Crystal  Space group  System  Method  Remark  Result  lab value
VS2  P63/mmc  -  PBE+D3(BJ)  -  mean atomic volume 16.4 Å³/atom  -
AlAs(110) surface  -  10.1 Å thin film  DFT-PBEsol  -  EA 4.66 eV  AlAs (F-43m): electron affinity = 3.5 eV (300 K)
SnGeCSiO8  Imm2  -  DFT-PBEsol  -  mass per unit volume 4.237 g cm⁻³; mean nearest-neighbour (NN) spacing 1.580 Å; cell parameter a 5.970 Å; lattice parameter b 6.739 Å; c 7.002 Å; average distance d_avg from Ge to the 6 nearest atoms 1.972 Å  -
ordered Hf0.5Ti0.5MoSi2  No. 12  neutral Ti-on-Mo antisite, 32-atom cell, chemical potentials of the pure elements  r2SCAN+D3(BJ)-ATM  doubtful: it includes the strain energy of another functional's geometry  defect formation enthalpy ΔH_f -0.34 eV  -
CdTe  -  Li substituting for Cd, 1/16 substitution  DFT-r2SCAN  -  substitution energy -0.05 eV  -
Sn6Ge3Si5  P1  Mg substituting for Sn (site 5 of 6), 1 in 12  DFT-PBE  doubtful  substitution energy 0.45 eV  -
ordered Sn0.5Ge0.5(100) surface  No. 53  4.3 Å film with H-terminated surfaces  PET-MAD-S 1.6 (machine-learned potential)  -  surface formation energy with respect to the bulk and H2 molecules 0.458 J m⁻²  -
Li2TaSbO6(11-20) surface  No. 148  5.2 Å thin film  DFT-PBE  -  EA 4.09 eV  -
Cd2SiO4(010) surface  No. 55  14.6 Å thin film  DFT (LDA)  -  EA 4.74 eV  -
L12 Ni3Fe(111) surface  No. 221  6.1 Å thin film  DFT-PBE  -  mean nearest-neighbour (NN) spacing 2.471 Å; film thickness (nucleus to nucleus) 4.035 Å; minimum interatomic distance 2.466 Å  -
Cd3Hg3Se2Te4  No. 1  neutral Se monovacancy (site 1 of 2), 24-atom cell, chemical potentials of the pure elements  r2SCAN+D3(BJ)  doubtful: it includes the strain energy of another functional's geometry  defect formation enthalpy ΔH_f 1.93 eV  -
LuN(001) surface  No. 225  7.1 Å thin film  DFT-PBE  -  EA 2.86 eV  -
Hf2ZrS6  No. 12  2D form, 1 ML  PBE+D3(BJ)  -  EA 5.21 eV  -
orthorhombic tridymite (SiO2)  No. 20  (110) slab, 13.1 Å thin film  PBEsol+D3(BJ)  -  EA 4.76 eV  SiO2 (amorphous): electron affinity = 0.9 eV (298 K)
CrMoO6  No. 26  -  DFT-PBEsol  -  formation energy -1.78 eV atom⁻¹  -
WSSe  No. 160  2D form, 2-layer  DFT (LDA)  doubtful  E_vac − E_VBM 4.61 eV  -
TaAg  P4/nmm  -  DFT-r2SCAN  -  DOS near E_F (about ±0.2 eV) 0.771 states/eV per atom; average electron speed at the Fermi level 4.428 10⁵ m/s  -
bcc Fe(111) surface  No. 229  4.9 Å thin film  DFT-PBEsol  -  DOS near E_F (about ±0.2 eV) 1.062 states/eV per atom; spin polarisation in the vicinity of the Fermi level -50.26 %; maximum local spin moment 2.862 μB  -
BaHfAl4  No. 216  Ti substituting for Hf, 1/4 substitution  AM05  doubtful: it includes the strain energy of another functional's geometry  substitution energy 0.42 eV  -
PtNiGeSi(010) surface  No. 26  5.9 Å thin film  DFT-PBEsol  -  DOS near E_F (about ±0.2 eV) 0.615 states/eV per atom  -
HfVGe  -  (001) film, about 7 Å thick (on the ordered crystal's own axes), with As for the outermost Ge  DFT-PBE  -  mean nearest-neighbour (NN) spacing 2.642 Å; distance between the outermost atomic planes 4.336 Å; distance from a substituted site to the nearest host atom in the film 2.647 Å  -
ordered WAl0.5Ga0.5B  No. 5  Ge substituting for Al, 1/5 substitution  DFT-PBE  -  substitution energy 1.16 eV  -
InCu3O2  No. 166  -  MACE-MPA-0 (machine-learned potential)  -  lowest ω_opt(Γ) (< 0 if imaginary) 37.50 cm^-1  -
SrBiS2F  P4/nmm  sheet, 1 layer  rev-vdW-DF2  -  EA 4.56 eV  -
ordered Na0.5Li0.5Cl(110) surface  No. 123  13.4 Å thin film  DFT-r2SCAN  -  EA 0.81 eV  -
ordered CsPbBr2.75Cl0.25  No. 6  -  DFT (LDA)  -  effective mass of electrons 0.69 mₑ  -
MgO  -  thin film exposing the (110) face, approximately 10 Å thick  DFT-HSE06  -  EA 2.31 eV  -
MgGeO3(001) surface  No. 12  17.8 Å thin film  HSE06@PBE  -  EA 4.28 eV  -
HfSnGe2O8  C2  neutral Hf-on-Ge antisite (site 1 of 2), 24-atom cell  HSE06@PBE  -  computed largest eigenvalue gap in the neighborhood of the Fermi level 4.574 eV; computed E_gap (HOMO-LUMO) 4.574 eV  -
TiNbO4(100) surface  No. 65  16.6 Å thin film  DFT-PBEsol  -  DOS near E_F (about ±0.2 eV) 0.497 states/eV per atom  -
ordered AlSb0.25As0.75  No. 215  neutral Sb monovacancy, 32-atom simulation cell  DFT-r2SCAN  -  maximum local spin moment 0.053 μB  -
W(110) surface  -  17.9 Å thin film  RPBE  -  work function 4.69 eV  work function = 5.3 eV (bcc, single crystal, (110) face, thermionic emission)